Within HSE06, In2AlGaP2As2 (Fmm2) (remark: doubtful: it includes the strain energy of another functional's geometry) is found to have an energy of mixing from InGaPAs and InAlPAs in the Pmm2 structure of 0.729 meV/atom.